Within r2SCAN, interstitial B at the (112)[1-10] symmetric tilt grain boundary in C11b MoSi2 (most stable site, one solute atom per 0.82 nm²) is found to have a shortest B-Mo distance from the solute of 2.17 Å, a shortest B-Si distance from the solute of 2.24 Å, a Bader charge of the B solute of -0.64 e and a Voronoi volume of the B solute of 11.1 Å³.
B at the Mo(110)/Si-terminated 3C-SiC(111) coincidence interface (minimum-energy site, areal solute density 1/0.84 nm⁻², commensurate 6:5 surface cells, θ = 19.5°, ε(SiC) = 2.3%, 0.2%) was studied in r2SCAN (remark: an idealized interface, with no sites tried inside the SiC), where its shortest B-Mo distance from the solute equals 2.14 Å, its shortest B-Si distance from the solute equals 2.34 Å, its Bader charge of the B solute equals -0.96 e and its Voronoi volume of the B solute equals 11.1 Å³.
Within r2SCAN, B at the Mo(110)/TiN(111) coincidence interface with N-terminated TiN (minimum-energy site, areal solute density 1/0.98 nm⁻², commensurate 14:13 surface cells, θ = 0.8°, ε(TiN) = 0.2%, -2.7%) (remark: an idealized interface, with no sites tried inside the TiN) is found to have a shortest B-Mo distance from the solute of 2.07 Å, a Bader charge of the B solute of -1.17 e and a Voronoi volume of the B solute of 9.6 Å³.